Simulation summary

monoclinic HfO₂ (space group P2₁/c), indium replacing hafnium paired with sulfur replacing oxygen (InHf–SO), charge 0, spin 1/2, on the O site with 3 Hf at a mean 2.08 Å, about C1 symmetry, nucleus: S with 1 In at 2.36 Å, 2 O at 2.36 to 2.62 Å and 3 Hf at 2.46 to 2.84 Å, part of the defect and with the most spin by r2SCAN on HSE06 geometries (remark: this charge is never the stable one) => ³³S quadrupolar coupling constant CQ -27.3 MHz, atomic spin population (Voronoi partitioning) 0.464 electrons
amorphous In-Ga-Zn-O (In:Ga:Zn = 3:2:1), O atom (bonded to 1 In and 2 Ga at 1.91 to 2.26 Å), no defects, quench #8 by HSE06 on r2SCAN geometries (remark: such values missed their lab check; a learned potential made the glass) => ¹⁷O QCC (C_Q) 5.77 MHz
reaction HfF4(g) + 1/2 Si2Cl6(g) + 7/2 H2(g) → HfSi(s) + 3 HCl(g) + 4 HF(g) by RPBE//rev-vdW-DF2 (remark: this method missed its lab check, putting depositions too far uphill) => ΔEel for the reaction 6.89 eV, ΔG_rxn (200 °C, each gas at 1 bar) 5.77 eV, ΔG_rxn (300 °C, each gas at 1 bar) 5.48 eV, ΔG_rxn (400 °C, each gas at 1 bar) 5.20 eV
hexagonal La2O3 (space group P-3m1), Hf on La's site next to N on O's site, charge +1, spin 1/2, on the O site with 6 La at a mean 2.73 Å, about C1 symmetry, nucleus: Hf with 5 O at 2.04 to 2.19 Å and 1 N at 2.32 Å, part of the defect, 2.32 Å from the atom with the most spin by HSE06 (remark: this charge is never the stable one; the isotropic part lacks core polarization) => isotropic component of the ¹⁷⁷Hf hyperfine tensor -18.2 MHz, ¹⁷⁷Hf dipolar HFC A_dip (A∥ = A_iso + 2A_dip) 0.38 MHz
Ni3 on θ-TaN(0001) terminated by a full NH layer in place of the next N, most stable flat-lying geometry by PBEsol (remark: an idealized termination) => net atomic charge summed over the cluster, Bader method 1.10 e, Hirshfeld net spin population N↑ − N↓ of the cluster 0.3 μ_B, E_adh, frozen free-cluster reference (positive = bound) 5.97 eV
the reaction SiClCH2CHCH2* → CH2CHCH2* + SiCl* on Co/Si-terminated CoSi2(110) by harmonic transition-state theory on RPBE//rev-vdW-DF2 (remark: the surface itself rearranges) => log10 of the forward rate coefficient in s⁻¹ at 200 °C 1.8, log10 of the forward rate coefficient in s⁻¹ at 300 °C 3.8, log10 of the forward rate coefficient in s⁻¹ at 400 °C 5.3
GeSe in non-crystalline form, reaction Ge-Se + HCl → Ge-Cl + H-Se of one molecule with one Ge-Se bond, search over bonds of this kind, lowest result by r2SCAN+rVV10 (remark: barely checked against measurements; a learned potential made the glass; probably about 0.2 eV too low, to judge by coupled cluster on molecules; the molecule may have easier ways to react; the attacked bond doesn't fully break) => saddle-point energy (isolated molecule + pristine glass taken as zero) 0.24 eV
gaseous Mn(NH2)(CO)3, name: amidotricarbonylmanganese by CCSD(T)//ωB97X-D3(BJ) (remark: not checked against measurements; spin-contaminated) => vertical electron affinity (VEA) 1.26 eV, adiabatic electron affinity EA_ad 1.63 eV, anion VDE 1.94 eV
Si_Al–C_N pair at the 180° (112̄0) domain wall in wurtzite AlN, IDB in the armchair configuration, complex in the 0 charge state occupying (0.333, 0.667, 0) and (0.333, 0.667, -0.5) of the nonpolar parent structure, one every 107 Å² of wall by r2SCAN+rVV10 => minimum C bond length in the lower-energy domain 1.79 Å, Bader partial charge of the carbon atom in its preferred domain -3.05 e
chlorinated alpha-Al₂O₃(0001), terminal Cl at 5.1 per nm² and bridging OH at 5.1 per nm², reaction O-H* + HfCl4 → O-HfCl3* + HCl (first ligand exchange), in-plane supercell area of 1.37 nm² by HSE06-D3(BJ)//r2SCAN+rVV10 (remark: r2SCAN+rVV10 missed its lab check on barriers) => intrinsic activation energy (adsorbed state to transition state) 1.91 eV, saddle-point energy relative to the reactant asymptote 1.42 eV, reverse barrier from an intermediate 0.28 eV
orthorhombic TiSi₂ (space group Cmcm), carbon in an interstitial position (Cᵢ), additional low-energy C_i geometry, neighbors Si ×3 and Ti ×2, nearest perfect-crystal Ti site 1.77 Å away by r2SCAN (remark: not checked against measurements) => ΔE without ZPE vs. the lowest-energy r2SCAN site (C next to 3 Si and 2 Ti) 0.15 eV
aqueous scission of the Si-Si bond in SiH₂-Si by water, assisted by NH₃, on the edge of a 10-atom silicon cage terminated with H, a cluster model of Si (100), with 3 extra water molecules treated explicitly, 1 mol L⁻¹ etchant, direct pathway involving no adduct by ωB97M-V/SMD//B3LYP-D4 (remark: this method missed its lab check) => gas-phase electronic energy term in the Gibbs free energy barrier ΔG‡ at 25 °C 39.6 kJ mol⁻¹, ΔΔG‡_solv (continuum model, 25 °C) -15.6 kJ mol⁻¹, ΔZPVE term in ΔG‡ (25 °C) -3.4 kJ mol⁻¹, thermal enthalpy correction to ΔG‡ (excluding ZPE) at 25 °C 2.3 kJ mol⁻¹, entropy term (-TΔS) of the free energy barrier at 25 °C 51.3 kJ mol⁻¹
cubic GaAs, gallium-on-arsenic antisite defect paired with sulfur replacing arsenic (GaAs–SAs), charge +1, spin 1, about Cs symmetry, nucleus: Ga with 1 Ga at 2.39 Å, 2 As at 2.47 Å and 1 S at 2.50 Å, 2.39 Å from the atom with the most spin by PBEsol on HSE06 geometries (remark: the ground state is unsure; the isotropic part lacks core polarization) => ⁶⁹Ga isotropic hyperfine coupling -52.1 MHz, ⁶⁹Ga anisotropic hyperfine parameter b (A∥ = a + 2b) 1.59 MHz
*CH₂CNHCH₂ → *CH₂CNHCH + *H over Ni(111) by harmonic transition-state theory on rev-vdW-DF2 (remark: this method missed its lab check on barriers) => log10 of the forward rate coefficient in s⁻¹ at 200 °C 9.3, log10 of the forward rate coefficient in s⁻¹ at 300 °C 10.0, log10 of the forward rate coefficient in s⁻¹ at 400 °C 10.6, log10 of the reverse rate constant in s⁻¹ at 300 °C, per site at unit coverages 8.0
c-BN, palladium in an interstitial position (Pdᵢ) by HSE06 (remark: a lower state may be missing; not converged with the cell's size; less sure for a partly filled d or f shell; the host's gap may be too narrow; this method missed its lab check) => transition level ε(+2/0) measured from the VBM 2.25 eV, transition level ε(+2/0) measured down from the CBM 3.54 eV, transition level ε(0/−2) measured from the VBM 4.81 eV, transition level ε(0/−2) measured down from the CBM 0.98 eV
AlCl₃ on Al/Co-terminated CoAl(110) at an initial Al adatom coverage of 14.3 × 10¹⁴ cm⁻², in-plane cell area 0.91 nm² by rev-vdW-DF2 => q_ads (Bader) -1.28 e, Δφ on adsorption 0.43 eV, highest harmonic vibrational frequency of the adsorbate 333 1/cm
a free-standing (111) film of 6 cation layers cut from monoclinic (P21/c) HfO2, bare, doped with 1 Si for Hf per 49 Å² cell, dopants in the second cation layer by PBEsol on r2SCAN+rVV10 geometries (remark: the same calculation in r2SCAN+rVV10 missed its lab check) => seg. energy vs. mid-slab position (negative = favourable) -0.435 eV per Si
an O vacancy near the interface of amorphous SiO2 on β-Ga2O3(-201), 5.1 Å into the amorphous SiO2 from interface 1, total charge 0, reaction: Si-Si + H2O → Si-OH + H-Si by r2SCAN + transition-state theory with a kT/h prefactor (remark: one path at one site in one model; an end point may not be fully relaxed; the path dips below its end; not checked against measurements) => base-10 logarithm of the reverse rate constant (s⁻¹) including zero-point energy at 125 °C -19.4, base-10 logarithm of the reverse rate constant (s⁻¹) including zero-point energy at 400 °C -6.0
(0001) face of β-Si₃N₄ bearing 6.0 NH₂ and 6.0 NH per 100 Å², reaction N-H* + N-B(NH2)2* → (N)2B(NH2)* + NH3 (condensation; following N-H* + BCl3 → N-BCl2* + HCl and then N-BCl2* + NH3 → N-BCl(NH2)* + HCl and then N-BCl(NH2)* + NH3 → N-B(NH2)2* + HCl; the grafted B is bonded to one NH of the surface), in-plane supercell area of 1.50 nm² by r2SCAN+rVV10 => change in outward dipole moment per cell from the pre-reaction to the post-reaction surface (any gaseous product removed) -0.04 e Å
quartz-type GeO₂, nitrogen replacing oxygen paired with hydrogen in an interstitial position (N_O–Hᵢ), charge +1, spin 1/2, about C1 symmetry, nucleus: H with 1 N at 1.04 Å, part of the defect, 1.04 Å from the atom with the most spin by DD-PBE0 on HSE06 geometries => ¹H Fermi contact coupling -63.3 MHz, ¹H anisotropic hyperfine constant b (A∥ = a + 2b) 30.2 MHz, atomic spin population (Voronoi partitioning) 0.051 electrons
(2×1)-reconstructed Ge(100) surface with each dimer atom capped by a single I, etch step (*Ge)2(*GeI)GeI + HI(g) → (*Ge)(*GeI)GeI2 + *GeH (HI breaking the Ge-Ge back bond), simulation cell of 1.28 nm² by rev-vdW-DF2//r2SCAN+rVV10 (remark: r2SCAN+rVV10 missed its lab check on barriers; a higher saddle may lie on the way; a lower path may exist) => barrier height ΔE‡ above the adsorbed pre-reaction complex 2.02 eV, saddle-point energy relative to the separated-reactant asymptote 1.80 eV, activation energy of the reverse reaction 0.99 eV, overall forward barrier (maximum energy rise between any two states in reaction order) 2.02 eV
the reaction MoOBr2* → MoOBr* + Br* on Si-terminated Mo3Si(110) precovered with 11.8 O per nm², 1.35 nm² cell by optB88-vdW//rev-vdW-DF2 (remark: the same calculation in rev-vdW-DF2 missed its lab check on clean surfaces' barriers; the surface itself rearranges; the layer rearranges into a higher form than its reference, and a lower one may exist; the layer has a lower arrangement that the search missed; the saddle has no imaginary mode on a rigid slab) => activation barrier relative to the adsorbed reactant 0.10 eV
I-substituted ZnTe (F-43m, 1.56% I occupancy on the Te site, 2.8×10²⁰ cm⁻³), regular array of uncharged dopant atoms, r2SCAN+rVV10-optimized cell of the undoped host, spin-orbit effects omitted by r2SCAN (remark: the same calculation in HSE06 missed its lab check; the sampled k-points may miss some valleys) => Fermi energy measured from the top of the valence band 2.337 eV, doping-induced increase in optical bandgap 0.525 eV, electron optical effective mass 0.237 m_0, ħω_p 1.27 eV
unsaturated bond on Si coordinated by two Si atoms and one O atom close to where the HfO₂/SiO₂ film meets the Si(001) surface (model 2), 0.5 Å into the Si from interface 1, the upper (001) face of Si against SiO2, total charge 0, reaction: Si• + HCl → Si-Cl + H by HISS + transition-state theory with a kT/h prefactor (remark: one path at one site in one model; not checked against measurements) => log10(k_forward [s⁻¹]), ZPE included, at 125 °C 6.1, log10(k_forward [s⁻¹]), ZPE included, at 400 °C 9.1, base-10 logarithm of the reverse rate constant (s⁻¹) including zero-point energy at 125 °C 4.5, base-10 logarithm of the reverse rate constant (s⁻¹) including zero-point energy at 400 °C 8.2